Computed values

## Al2Co7Sc3 (space group #166)
DFT-r2SCAN results
aluminum electric field gradient (Vzz): -2.59 ×10²¹ V/m²
ηQ(Al): 0.00
magnitude of the Al quadrupole coupling constant: 9.18 MHz
position of the highest-frequency peak in the aluminum NQR spectrum: 2.75 MHz

## FeCa2SrH8 (space group #164)
r2SCAN + SOC results
band gap Eg including spin-orbit coupling (r2SCAN): 2.32 eV